First-principles data

According to transition-state theory on HSE06-D3(BJ)//r²SCAN+rVV10, the reaction [C5H7O2]* + Mo(PhEt)2 → [C5H7O2]Mo(PhEt)* + PhEt (Mo(PhEt)2 = bis(ethylbenzene)molybdenum) at a full inhibitor layer of acetylacetone (enol) (bound by Hacac + OH* → C5H7O2* + H2O; 3.6 per nm²), less one molecule per cell, on amorphous Al2O3 with 7.2 OH per nm² (1.11 nm² cell, gas at 10 Pa) (remark: not checked against measurements; a lower path may exist; from a constrained structure, not a true saddle; one patch of a glass that a learned potential made; the slab has a lower form; with estimated vibrations) has a log10 of the reverse rate constant in s⁻¹ (250 °C) of -5.0 and a log10 of the reaction probability per collision (250 °C) of -31.2.
At the transition-state theory on ωB97M-V//r²SCAN+rVV10 level, the reaction Ru(PhEt)(Et-chd·H)* + H2 → Ru(Et-chd·H)(H2)* + PhEt (with further changes of bonds) on methylated amorphous SiO2 (a model of SiOCH), with 2.8 Si-CH3 and 1.4 OH per nm², carrying the product of O-H* + Ru(PhEt)(Et-chd) → O-Ru(PhEt)(Et-chd·H)* (A = 1.45 nm², P = 10 Pa) (remark: not checked against measurements; a lower path may exist; a structure isn't fully relaxed; an unconfirmed saddle; one patch of a glass that a learned potential made; other bonds change too; the saddle may be that of another motion; the slab may have a lower form; with estimated vibrations) shows a log10 of the reverse rate constant in s⁻¹ (250 °C) of -0.8.
According to transition-state theory on r²SCAN+rVV10, the reaction Mo(NtBu)2(NMe2)2 → Mo(NtBu)2(NMe2)* + NMe2* (Mo(NtBu)2(NMe2)2 = bis(tert-butylimido)bis(dimethylamido)molybdenum) at a full inhibitor layer of bis(dimethylamino)dimethylsilane (bound by SiMe2(NMe2)2 → SiC4H12N* + C2H6N*; 1.1 per nm²) on clean (100) surface of TiN (A = 1.78 nm², P = 10 Pa) (remark: not checked against measurements; a product has no bond to the surface, and might desorb; with estimated vibrations) has a log10 of the reverse rate constant in s⁻¹ (250 °C) of 4.2.
At the transition-state theory on rev-vdW-DF2//r²SCAN+rVV10 level, the reaction O-H* + MoOF4 → O-MoOF3* + HF on a-Ta<sub>2</sub>O<sub>5</sub> with a surface OH coverage of 4.7 per nm² (A = 1.27 nm², P = 10 Pa) (remark: this method missed its lab check on sticking probabilities; a lower path may exist; a proton moves first, over the path's highest saddle; one patch of a glass that a learned potential made; the slab has a lower form; with estimated vibrations) shows a log10 of the reverse rate constant in s⁻¹ (250 °C) of 6.9 and a log10 of the reaction probability per collision (250 °C) of 0.0.
At the transition-state theory on optB88-vdW//r²SCAN+rVV10 level, the reaction SiH2(NEt2)2 → SiH(NEt2)2* + H* (SiH2(NEt2)2 = bis(diethylamino)silane) at a full inhibitor layer of aniline (bound by aniline → C6H6N* + ½ H2; 1.9 per nm²), less one molecule per cell, on Ru (0001), bare (A = 1.57 nm², P = 10 Pa) (remark: not checked against measurements; from a constrained structure, not a true saddle; with estimated vibrations) shows a log10 of the reverse rate constant in s⁻¹ (250 °C) of 11.1 and a log10 of the reaction probability per collision (250 °C) of 0.0.
At the transition-state theory on optB88-vdW//r²SCAN+rVV10 level, the reaction [C6H5N]H* + MoCl5 → [C6H5N]MoCl4* + HCl at a full inhibitor layer of aniline (bound by aniline → C6H6N* + ½ H2; 2.6 per nm²) on Mo (110), bare (A = 1.54 nm², P = 10 Pa) (remark: not checked against measurements; each molecule is taken to wait as the bound ion; with estimated vibrations) shows a log10 of the reverse rate constant in s⁻¹ (400 °C) of 7.1, a Arrhenius activation energy of desorption of the gaseous product (400 °C) of 0.48 eV, a log10 of the rate constant of desorption of the gaseous product in s⁻¹ (400 °C) of 11.8 and a log10 of the reaction probability per collision (400 °C) of -1.4.
According to transition-state theory on HSE06-D3(BJ)//r²SCAN+rVV10, the reaction [C6H13S]* + Hf(NMe2)4 → NMe2* + [C6H13S]Hf(NMe2)3 (Hf(NMe2)4 = tetrakis(dimethylamido)hafnium) at a full inhibitor layer of hexanethiol (bound by HexSH + OH* → C6H13S* + H2O; 4.2 per nm²), less one molecule per cell, on a-HfO<sub>2</sub> with a surface OH coverage of 6.7 per nm² (A = 1.19 nm², P = 10 Pa) (remark: not checked against measurements; from a constrained structure, not a true saddle; in the adsorbed product the ligand only bridges to the surface; one patch of a glass that a learned potential made; the constraint may raise the top; with estimated vibrations) has a log10 of the reverse rate constant in s⁻¹ (250 °C) of 9.6.
At the transition-state theory on rev-vdW-DF2//r²SCAN+rVV10 level, the reaction Ru(chd)(CO)3 → C9H7O3Ru* + H* (by C-H scission; Ru(chd)(CO)3 = tricarbonyl(1,3-cyclohexadiene)ruthenium) on clean (001) surface of C54-type TiSi<sub>2</sub> (A = 1.57 nm², P = 10 Pa) (remark: this method missed its lab check on sticking probabilities; the product is barely a minimum; the slab has a lower form; with estimated vibrations) shows a log10 of the reverse rate constant in s⁻¹ (250 °C) of 11.0.
At the transition-state theory on rev-vdW-DF2//r²SCAN+rVV10 level, the reaction MoCl5 → MoCl4* + Cl* at a full inhibitor layer of butylphosphonic acid (bound by BuPO3H2 → PC4H10O3* + ½ H2; 5.4 per nm²) on W (110), bare (A = 1.48 nm², P = 10 Pa) (remark: not checked against measurements; a product has no bond to the surface, and might desorb; an unconfirmed saddle; each molecule is taken to wait as the bound ion; other bonds change too; with estimated vibrations) shows a log10 of the reverse rate constant in s⁻¹ (400 °C) of 7.6.
According to transition-state theory on HSE06-D3(BJ)//r²SCAN+rVV10, the reaction N-H* + SiH(NMe2)3 → N-SiH(NMe2)2* + HNMe2 (SiH(NMe2)3 = tris(dimethylamino)silane) on amorphous Si3N4 with 4.3 NH2 and 4.3 NH per nm² (1.16 nm² cell, gas at 10 Pa) (remark: r2SCAN+rVV10 missed its lab check on sticking probabilities; its edge-sharing tetrahedra may be unusually reactive; one patch of a glass that a learned potential made; the slab has a lower form) has a log10 of the reverse rate constant in s⁻¹ (250 °C) of -2.4 and a log10 of the reaction probability per collision (250 °C) of -10.8.
According to transition-state theory on optB88-vdW//r²SCAN+rVV10, the reaction O-H* + MoOCl4 → O-MoOCl3* + HCl on Cu2O(100) with 5.6 bridging OH per nm² (a model of copper's native oxide) (1.43 nm² cell, gas at 10 Pa) (remark: r2SCAN+rVV10 missed its lab check on sticking probabilities; a spin crossing wasn't calculated; with estimated vibrations) has a log10 of the reverse rate constant in s⁻¹ (250 °C) of 11.6 and a log10 of the reaction probability per collision (250 °C) of 0.0.
At the transition-state theory on optB88-vdW//r²SCAN+rVV10 level, the reaction HfI4 → HfI3* + I* at a full inhibitor layer of ethanol (bound by EtOH → C2H5O* + ½ H2; 4.7 per nm²) on bare Cu(111) (1.48 nm² cell, gas at 10 Pa) (remark: not checked against measurements; a product has no bond to the surface, and might desorb; from a constrained structure, not a true saddle; includes a rearrangement of the surface; the inhibitors move aside, over an unknown barrier; with estimated vibrations) shows a log10 of the reverse rate constant in s⁻¹ (250 °C) of 3.0.
According to transition-state theory on rev-vdW-DF2//r²SCAN+rVV10, the reaction [C2H3O2]* + Hf(NMe2)4 → NMe2* + [C2H3O2]Hf(NMe2)3* (Hf(NMe2)4 = tetrakis(dimethylamido)hafnium) at a full inhibitor layer of acetic acid (bound by AcOH + OH* → C2H3O2* + H2O; 4.1 per nm²) on a-TiO<sub>2</sub> with a surface OH coverage of 4.1 per nm² (A = 1.46 nm², P = 10 Pa) (remark: not checked against measurements; a higher saddle may lie on the way; an unconfirmed saddle; in the adsorbed product the ligand only bridges to the surface; one patch of a glass that a learned potential made; with estimated vibrations) has a log10 of the reverse rate constant in s⁻¹ (250 °C) of 9.5.
At the transition-state theory on r²SCAN+rVV10 level, the reaction O-H* + HfI4 → O-HfI3* + HI on hydroxylated monoclinic ZrO2(-111), with 4.5 bridging OH per nm² (1.33 nm² cell, gas at 10 Pa) (remark: this method missed its lab check on sticking probabilities; a lower path may exist; other bonds change too) shows a log10 of the reverse rate constant in s⁻¹ (250 °C) of 11.6 and a log10 of the reaction probability per collision (250 °C) of 0.0.
At the transition-state theory on HSE06-D3(BJ)//r²SCAN+rVV10 level, the reaction HfCl4 → HfCl4 (which only trades Cl with the surface, and is left with no bond to it) on 2×1-reconstructed Si(100) with both atoms of each dimer terminated by one Cl apiece (A = 1.18 nm², P = 10 Pa) (remark: r2SCAN+rVV10 missed its lab check on sticking probabilities; a product has no bond to the surface, and might desorb) shows a log10 of the reverse rate constant in s⁻¹ (250 °C) of 3.7.
At the transition-state theory on HSE06-D3(BJ)//r²SCAN+rVV10 level, the reaction [C2H5O]* + MoCl5 → Cl* + [C2H5O]MoCl4 at a full inhibitor layer of ethanol (bound by EtOH + OH* → C2H5O* + H2O; 3.4 per nm²) on a-MoO<sub>3</sub> surface (4.1 OH nm⁻²) representing the native oxide of molybdenum (A = 1.46 nm², P = 10 Pa) (remark: not checked against measurements; from a constrained structure, not a true saddle; in the adsorbed product the ligand only bridges to the surface; one patch of a glass that a learned potential made; the products lie above the transition state; with estimated vibrations) shows a log10 of the reverse rate constant in s⁻¹ (400 °C) of 10.5.